{"compound": "InAlSc2O6", "space_group": "Cm", "method": "PBE", "remark": "doubtful: the cell and its end members may not have kept one structure", "energy of mixing from ScAlO3 and ScInO3 in the C2/m structure [meV/atom]": 49.21}